Ge vacancy near the interface of SiO2 on relaxed Si0.75Ge0.25(001), in the Si0.75Ge0.25, 7.9 Å away from interface 1, site bonded to 1 germanium and 3 silicon atoms | HISS (remark: one site in one model; the same calculation in HSE06 missed its lab check) | +1/0 CTL relative to the Si0.75Ge0.25 VBM: 0.36 eV | 0/-1 CTL relative to the Si0.75Ge0.25 VBM: 0.53 eV